Computed values

Sr2CaAl2N4 (space group C2/c) by r²SCAN => bulk modulus 110 GPa
NbOCl₂ (space group No. 5) by r2SCAN+D4 => bulk modulus 30 GPa
W6MoSe6S8 (space group R3) by r2SCAN+rVV10 => bulk modulus 55 GPa
SnO (space group P4/ncc) by r2SCAN+rVV10 => bulk modulus 22 GPa [measured: SnO (P4/nmm): bulk modulus = 35 GPa]